Calculated properties

When La<sub>2</sub>I<sub>3</sub>Cl<sub>3</sub> (P-6, hexagonal) is calculated with Boltzmann equation in r2SCAN, the share of the lattice thermal conductivity that is tunnelling between modes at 300 K by the Boltzmann equation in r2SCAN is 13.00 %, the ratio of the best direction's lattice thermal conductivity to the worst's at 300 K by the Boltzmann equation in r2SCAN is 2.10, the lattice thermal conductivity in its worst direction at 300 K by the Boltzmann equation in r2SCAN is 0.61 W/(m K), the mean width of the phonons, as a share of their frequency, at 300 K by the Boltzmann equation in r2SCAN is 3.90 % and the mean lattice thermal conductivity in r2SCAN at 300 K is 0.83 W/(m K). We ran Boltzmann equation in r2SCAN on LuSe<sub>2</sub> (C2/m, monoclinic) and found that its share of the lattice thermal conductivity that is tunnelling between modes at 300 K by the Boltzmann equation in r2SCAN is 1.75 %, its ratio of the lattice thermal conductivity in r2SCAN at 300 K in the best direction to that in the worst is 3.34, its lattice thermal conductivity in r2SCAN at 300 K in the worst direction is 1.67 W/(m K), its mean width of the phonons, as a share of their frequency, in r2SCAN at 300 K is 1.4 % and its mean lattice thermal conductivity at 300 K by the Boltzmann equation in r2SCAN is 4.14 W/(m K). We ran Boltzmann equation in r2SCAN on wurtzite-stannite Cu<sub>2</sub>CdSiSe<sub>4</sub> and found that its share of the lattice thermal conductivity that is tunnelling between modes at 300 K by the Boltzmann equation in r2SCAN is 4.00 %, its ratio of the best direction's lattice thermal conductivity to the worst's at 300 K by the Boltzmann equation in r2SCAN is 1.44, its lattice thermal conductivity in its worst direction at 300 K by the Boltzmann equation in r2SCAN is 2.25 W/(m K), its mean width of the phonons, as a share of their frequency, at 300 K by the Boltzmann equation in r2SCAN is 3.40 % and its mean lattice thermal conductivity in r2SCAN at 300 K is 2.88 W/(m K). We ran Boltzmann equation in r2SCAN on YAl<sub>3</sub>O<sub>6</sub> (C2/c, monoclinic) and found that its share of the lattice thermal conductivity that is tunnelling between modes at 300 K by the Boltzmann equation in r2SCAN is 7.96 %, its ratio of the lattice thermal conductivity in r2SCAN at 300 K in the best direction to that in the worst is 1.34, its lattice thermal conductivity in r2SCAN at 300 K in the worst direction is 7.39 W/(m K), its mean width of the phonons, as a share of their frequency, in r2SCAN at 300 K is 1.5 % and its mean lattice thermal conductivity at 300 K by the Boltzmann equation in r2SCAN is 8.30 W/(m K). When AuAsO<sub>4</sub> (C2/c, monoclinic) is calculated with Boltzmann equation in r2SCAN, the share of the lattice thermal conductivity that is tunnelling between modes at 300 K by the Boltzmann equation in r2SCAN is 2.80 %, the ratio of the best direction's lattice thermal conductivity to the worst's at 300 K by the Boltzmann equation in r2SCAN is 3.13, the lattice thermal conductivity in its worst direction at 300 K by the Boltzmann equation in r2SCAN is 3.99 W/(m K), the mean width of the phonons, as a share of their frequency, at 300 K by the Boltzmann equation in r2SCAN is 1.50 % and the mean lattice thermal conductivity in r2SCAN at 300 K is 8.7 W/(m K). When cubic spinel ZnIn<sub>2</sub>O<sub>4</sub> is calculated with Boltzmann equation in r2SCAN, the share of the lattice thermal conductivity that is tunnelling between modes at 300 K by the Boltzmann equation in r2SCAN is 2.00 %, the ratio of the best direction's lattice thermal conductivity to the worst's at 300 K by the Boltzmann equation in r2SCAN is 1.00, the lattice thermal conductivity in its worst direction at 300 K by the Boltzmann equation in r2SCAN is 18.20 W/(m K), the mean width of the phonons, as a share of their frequency, at 300 K by the Boltzmann equation in r2SCAN is 1.50 % and the mean lattice thermal conductivity at 300 K by the Boltzmann equation in r2SCAN is 18.20 W/(m K). When CaAl12O19 (P63mc) is calculated with Boltzmann equation in r2SCAN, the share of the lattice thermal conductivity that is tunnelling between modes at 300 K by the Boltzmann equation in r2SCAN is 38.44 % and the mean width of the phonons, as a share of their frequency, at 300 K by the Boltzmann equation in r2SCAN is 2.77 %. When BaW2O6 (C2/m) is calculated with Boltzmann equation in r2SCAN, the share of the lattice thermal conductivity that is tunnelling between modes at 300 K by the Boltzmann equation in r2SCAN is 3.18 %, the ratio of the lattice thermal conductivity in r2SCAN at 300 K in the best direction to that in the worst is 2.36, the lattice thermal conductivity in r2SCAN at 300 K in the worst direction is 2.81 W/(m K), the mean width of the phonons, as a share of their frequency, in r2SCAN at 300 K is 1.8 % and the mean lattice thermal conductivity at 300 K by the Boltzmann equation in r2SCAN is 5.11 W/(m K).